{"compound": "cubic NbGe", "space_group": "P2₁3", "method": "r2SCAN+SOC", "density of states within about 0.2 eV of the Fermi level [states/eV per atom]": 0.437}
{"compound": "orthorhombic Ra₂PdO₃", "space_group": "Immm", "method": "PET-MAD-S 1.6 (machine-learned potential)", "shear modulus (Hill average) [GPa]": 39.49, "Young's modulus (Hill average) [GPa]": 102.4, "Poisson's ratio (Hill average)": 0.297, "longitudinal speed of sound in a polycrystal [km/s]": 3.894, "transverse speed of sound in a polycrystal [km/s]": 2.094, "elastic Debye temperature [K]": 262.5}
{"compound": "orthorhombic MnTe₂", "space_group": "Cmcm", "method": "HSE06", "density of states within about 0.4 eV of the Fermi level [states/eV per atom]": 0.212, "largest spin moment on one atom [μB]": 4.079, "expt.": "MnTe2 (pyrite, Pa-3): ordered moment = 5 μB (for Mn)"}
{"compound": "tetragonal TaMnNi₆", "space_group": "P4/mmm", "method": "MACE-MPA-0 (machine-learned potential)", "volume [Å³/atom]": 12.0}
{"compound": "trigonal PdNi₂InSb(112̄0)", "space_group": "P3m1", "system": "4.2 Å thin film", "method": "PBEsol", "surface energy [J/m2]": 1.20}
{"compound": "hexagonal Zr₅TaC₂N₄", "space_group": "P6̄m2", "system": "neutral vacant C site, 48-atom cell, chemical potentials of the pure elements", "method": "r2SCAN+D3(BJ)", "formation energy [eV]": 1.72}
{"compound": "monoclinic ordered Zr₀.₅Ti₀.₅Se₂", "space_group": "P2/m", "system": "Mo on the Zr site, 1/4 substitution", "method": "r2SCAN+rVV10", "density of states within about 0.4 eV of the Fermi level [states/eV per atom]": 0.251, "spin polarisation near the Fermi level [%]": 44.14, "net spin moment of the cell [μB]": 2.339, "largest spin moment on one atom [μB]": 1.689}
{"compound": "orthorhombic SrPdNiGa₅(010)", "space_group": "Imm2", "system": "14.2 Å thin film", "method": "HSE12s", "remark": "doubtful: it includes the strain energy of another functional's geometry", "surface energy [J/m2]": 1.11}
{"compound": "orthorhombic RbSr₂BiO₅", "space_group": "Immm", "system": "N on the O site (6-fold site), 1/20 substitution", "method": "r2SCAN", "substitution energy [eV]": 5.06}
{"compound": "monoclinic ScHf₅N₆", "space_group": "C2/m", "system": "neutral vacant Hf site (site 1 of 3), 36-atom cell, chemical potentials of the pure elements", "method": "PBEsol", "remark": "doubtful", "formation energy [eV]": 2.39}
{"compound": "rhombohedral Ti₃Nb₂Al₂C₃", "space_group": "R3̄m", "system": "neutral vacant Nb site, 40-atom cell, chemical potentials of the pure elements", "method": "r2SCAN", "formation energy [eV]": 4.77}
{"compound": "monoclinic GaAlS₂Se", "space_group": "Cm", "method": "PBEsol", "mean electron effective mass [m_e]": 0.22}
{"compound": "HfRuPtSi2", "space_group": "I-4m2", "system": "neutral Hf-on-Ru antisite, 45-atom cell, from the pure elements", "method": "MACE-MPA-0 (machine-learned potential)", "formation energy [eV]": 1.07}
{"compound": "La3YZn3Ga", "space_group": "R3m", "method": "PBEsol", "bulk modulus [GPa]": 56}
{"compound": "rhombohedral Li₄Pt₃Si", "space_group": "R32", "system": "Bi on the Si site, 1/4 substitution", "method": "PBEsol", "density of states within about 0.4 eV of the Fermi level [states/eV per atom]": 0.273}
{"compound": "α-CTa₂(112̄0)", "space_group": "P3̄m1", "system": "7.7 Å thin film", "method": "PBEsol", "surface energy [J/m2]": 3.80}
{"compound": "Zr₃C", "system": "(112̄0) slab, thickness ~8 Å, Ta replacing the outermost Zr atoms", "method": "HSE06", "computed band gap [eV]": 0.00}
{"compound": "orthorhombic Ca₃SiO", "space_group": "Imma", "system": "Cd on the Ca site (11-fold site), 1/18 substitution", "method": "r2SCAN", "lattice constant a [Å]": 6.596, "lattice constant b [Å]": 9.419, "lattice constant c [Å]": 6.660, "mean distance from the doped site to its 2 nearest neighbours [Å]": 2.538, "change in volume per atom [%]": -0.276}
{"compound": "cubic NaPbIrH₆", "space_group": "F4̄3m", "method": "r2SCAN", "lattice constant a [Å]": 7.431}
{"compound": "Ti2N", "space_group": "P-31m", "system": "(10-11) surface, 6.5 Å film", "method": "vdW-DF2", "remark": "doubtful: it includes the strain energy of another functional's geometry", "surface energy [J/m2]": 1.93}
{"compound": "tetragonal ZrV₂Ga₄(101)", "space_group": "I4/mmm", "system": "8.0 Å thin film", "method": "r2SCAN+D3(BJ)-ATM", "work function [eV]": 4.66}
{"compound": "hexagonal AuIn", "space_group": "P6₃/mmc", "method": "r2SCAN", "density of states within about 0.4 eV of the Fermi level [states/eV per atom]": 0.384}
{"compound": "2H-NbS₂", "space_group": "P6₃/mmc", "system": "La on the Nb site, 1/8 substitution", "method": "MS-B86bl", "density of states within about 0.4 eV of the Fermi level [states/eV per atom]": 0.573}
{"compound": "trigonal ordered Cd₀.₆₂₅Zn₀.₃₇₅S", "space_group": "P3m1", "method": "optB88-vdW", "computed widest gap near the Fermi level [eV]": 1.320, "computed gap between filled and empty levels [eV]": 1.320}